Simulation summary

r²SCAN gives VTaNbN3 in P3m1 a heat of formation of -1.1 eV atom⁻¹.